{"compound": "monoclinic Bi2CdK2Na2Sb2Zn3", "space_group": "Cm, No. 8", "method": "r²SCAN", "average distance between Cd and its 7 nearest neighbours [angstrom]": 3.033, "average distance between Zn and its 7 nearest neighbours [angstrom]": 3.112}